Calculations on rubidium azide [R-3m] with PBEsol yield a calculated Eg^dir of 4.429 eV.